DFT results

Compound & Space group & Case & Functional & Remark & Result \\
\hline
Ta4VS8 & Cm, no. 8 & - & GGA-PBEsol & - & density of states within about 0.4 eV of the Fermi level 0.595 states/eV per atom; spin polarisation near the Fermi level 15.39 %; largest spin moment on one atom 0.627 μB \\
Hf2ZrTi5N8 & R3m, no. 160 & C incorporated on the N sublattice (site 2 of 8), 4.17% C-doped & SOGGA & - & density of states within about 0.4 eV of the Fermi level 0.376 states/eV per atom \\
NbMo2CrN4 & P3m1, no. 156 & - & r2SCAN+rVV10 & - & density of states within about 0.4 eV of the Fermi level 0.493 states/eV per atom \\
ordered Ta1.75Nb0.25N & P3m1, no. 156 & O incorporated on the N sublattice (site 4 of 4), sublattice concentration 1/16 & HSE & - & density of states within about 0.4 eV of the Fermi level 0.341 states/eV per atom \\
Y5Sb3 & P63/mcm, no. 193 & - & r²SCAN & - & density of states within about 0.4 eV of the Fermi level 0.719 states/eV per atom \\
Sc3SbTe2 & C2/c & - & r²SCAN & - & density of states within about 0.4 eV of the Fermi level 0.632 states/eV per atom \\
Si6C5Ge & P-4m2 & - & r²SCAN & doubtful: the cell's symmetry or starting geometry may have kept it from a lower structure & density of states within about 0.4 eV of the Fermi level 0.111 states/eV per atom \\
YNi4Sb2 & P42/mnm, no. 136 & - & r2SCAN+rVV10 & - & density of states within about 0.4 eV of the Fermi level 0.742 states/eV per atom \\
Rh2InSi & P4/mmm & neutral Si-on-In antisite, 32-atom cell & r²SCAN & - & density of states within about 0.4 eV of the Fermi level 0.339 states/eV per atom \\
SrTa2Nb2O6 & P4/mmm, no. 123 & neutral missing O atom (3-fold site), supercell of 33 atoms & HSE & - & density of states within about 0.4 eV of the Fermi level 0.185 states/eV per atom \\
Nb2VO6 & P42/mnm, no. 136 & neutral missing O atom (site 2 of 2), supercell of 36 atoms & GGA-PBEsol & not the ground state & density of states within about 0.4 eV of the Fermi level 0.427 states/eV per atom; spin polarisation near the Fermi level 44.20 %; net spin moment of the cell 7.915 μB; largest spin moment on one atom 1.573 μB \\
Ca4Mg2Pd5AuAs8 & Amm2 & close pair & r²SCAN & - & density of states within about 0.4 eV of the Fermi level 0.336 states/eV per atom; interaction energy of the pair (negative for attraction) 0.016 eV \\
NbW4CN4 & P3m1, no. 156 & - & r²SCAN & - & density of states within about 0.4 eV of the Fermi level 0.377 states/eV per atom \\
Mn5Si3-type pentatitanium trisilicide & - & Co incorporated on the Ti sublattice (15-fold site), sublattice concentration 1/20 & HSE & - & density of states within about 0.4 eV of the Fermi level 0.457 states/eV per atom \\
MnFeRh4Al2 & P4/mmm, no. 123 & - & SCAN+rVV10 & - & density of states within about 0.4 eV of the Fermi level 0.228 states/eV per atom; spin polarisation near the Fermi level 55.44 %; largest spin moment on one atom 3.883 μB \\
La2MnCo3As4 & P-4m2, no. 115 & - & r²SCAN & not the ground state & density of states within about 0.4 eV of the Fermi level 0.487 states/eV per atom; spin polarisation near the Fermi level -25.76 %; largest spin moment on one atom 3.920 μB \\